Formula, Functional, Remark, Result
single Ru adatom at a type-A step edge (square microfacet) of Pd(111), transition-state theory on RPBE with PBEsol's prefactor, "the same calculation in r2SCAN+rVV10 missed its lab check on barriers; the adatom is metastable, as it's lower once it enters or rearranges the surface; the slab's magnetism may be an artefact; only a scale, as the barrier is under 3 kT", hop frequency per pathway on the terrace at 100 °C 1.7e+11 s⁻¹; hop frequency per pathway on the terrace at 250 °C 3.7e+11 s⁻¹; hop frequency per pathway on the terrace at 400 °C 5.7e+11 s⁻¹
single Ti adatom at a type-A step edge (square microfacet) of Co(0001), transition-state theory on r2SCAN+rVV10 with RPBE's prefactor, this method missed its lab check on barriers, hop frequency per pathway on the terrace at 25 °C 2e+10 s⁻¹; hop frequency per pathway on the terrace at 100 °C 5.4e+10 s⁻¹
isolated Ru adatom at a close-packed step edge of V(110), transition-state theory on PBEsol, the same calculation in r2SCAN+rVV10 missed its lab check on barriers, hop frequency per pathway on the terrace at 25 °C 5.1e+06 s⁻¹; hop frequency per pathway on the terrace at 100 °C 6.6e+07 s⁻¹; hop frequency per pathway on the terrace at 250 °C 1.2e+09 s⁻¹; hop frequency per pathway on the terrace at 400 °C 6.1e+09 s⁻¹
a single Zr adatom at an A step (with a square microfacet) of Ag(111), transition-state theory on RPBE with r2SCAN+rVV10's prefactor, "the same calculation in r2SCAN+rVV10 missed its lab check on barriers; the adatom is metastable, as it's lower once it enters or rearranges the surface; functionals disagree on its spin; only a scale, as the barrier is under 3 kT", hop frequency per pathway on the terrace at 25 °C 2.7e+11 s⁻¹; hop frequency per pathway on the terrace at 100 °C 3.9e+11 s⁻¹; hop frequency per pathway on the terrace at 250 °C 5.7e+11 s⁻¹; hop frequency per pathway on the terrace at 400 °C 7.1e+11 s⁻¹
single Zn adatom at a type-A step edge (square microfacet) of Hf(0001), transition-state theory on r2SCAN+rVV10 with PBEsol's prefactor, this method missed its lab check on barriers; the slab's magnetism may be an artefact, hop frequency per pathway on the terrace at 25 °C 8.3e+08 s⁻¹; hop frequency per pathway on the terrace at 100 °C 4e+09 s⁻¹; hop frequency per pathway on the terrace at 250 °C 2.4e+10 s⁻¹; hop frequency per pathway on the terrace at 400 °C 6.6e+10 s⁻¹
isolated Bi adatom at a close-packed step edge of Au(100), transition-state theory on PBEsol with r2SCAN+rVV10's prefactor, the same calculation in r2SCAN+rVV10 missed its lab check on barriers, hop frequency per pathway on the terrace at 25 °C 0.0082 s⁻¹; hop frequency per pathway on the terrace at 100 °C 6.1 s⁻¹; hop frequency per pathway on the terrace at 250 °C 11000 s⁻¹; hop frequency per pathway on the terrace at 400 °C 750000 s⁻¹
single Pd atom adsorbed at the B step edge (triangular microfacet) of Rh(111), transition-state theory on RPBE with PBEsol's prefactor, the same calculation in r2SCAN+rVV10 missed its lab check on barriers, hop frequency per pathway on the terrace at 25 °C 1.3e+10 s⁻¹; hop frequency per pathway on the terrace at 100 °C 3.5e+10 s⁻¹
isolated In adatom at a close-packed step edge of Ir(100), transition-state theory on PBEsol with r2SCAN+rVV10's prefactor, the same calculation in r2SCAN+rVV10 missed its lab check on barriers, hop frequency per pathway on the terrace at 25 °C 190 s⁻¹; hop frequency per pathway on the terrace at 100 °C 23000 s⁻¹; hop frequency per pathway on the terrace at 250 °C 5.2e+06 s⁻¹; hop frequency per pathway on the terrace at 400 °C 1.1e+08 s⁻¹